{"compound": "two-atom system of uncharged Ti and Ru in free space", "system": "lowest electronic state found, head-on collision, by centre-of-mass energy", "method": "scalar-relativistic r²SCAN", "remark": "not checked against measurements; r2SCAN's free Ti atom has a configuration that isn't the lowest in CCSD(T)", "minimum interatomic separation R_min in a collision at 1 eV [Å]": 1.466, "minimum interatomic separation R_min in a collision at 3 eV [Å]": 1.429, "minimum interatomic separation R_min in a collision at 10 eV [Å]": 1.338, "minimum interatomic separation R_min in a collision at 30 eV [Å]": 1.198, "minimum interatomic separation R_min in a collision at 100 eV [Å]": 0.994}
{"compound": "two-atom system of uncharged B and Ne in free space", "system": "lowest electronic state found, head-on collision, by centre-of-mass energy", "method": "scalar-relativistic MP2", "remark": "not checked against measurements", "minimum interatomic separation R_min in a collision at 1000 eV [Å]": 0.2221, "minimum interatomic separation R_min in a collision at 3000 eV [Å]": 0.1202}
{"compound": "an isolated pair of neutral C and Re atoms", "system": "lowest electronic state found, head-on collision, by centre-of-mass energy", "method": "scalar-relativistic Hartree-Fock", "remark": "not checked against measurements; lacks spin-orbit coupling, which matters here", "minimum interatomic separation R_min in a collision at 1 eV [Å]": 1.426, "minimum interatomic separation R_min in a collision at 3 eV [Å]": 1.362, "minimum interatomic separation R_min in a collision at 10 eV [Å]": 1.225, "minimum interatomic separation R_min in a collision at 30 eV [Å]": 1.058, "minimum interatomic separation R_min in a collision at 100 eV [Å]": 0.846}
{"compound": "an isolated pair of neutral Y and Mo atoms", "system": "lowest electronic state found, head-on collision, by centre-of-mass energy", "method": "scalar-relativistic PBE0", "remark": "not checked against measurements", "minimum interatomic separation R_min in a collision at 1 eV [Å]": 1.837, "minimum interatomic separation R_min in a collision at 3 eV [Å]": 1.743, "minimum interatomic separation R_min in a collision at 10 eV [Å]": 1.579, "minimum interatomic separation R_min in a collision at 30 eV [Å]": 1.384, "minimum interatomic separation R_min in a collision at 100 eV [Å]": 1.138, "minimum interatomic separation R_min in a collision at 300 eV [Å]": 0.906}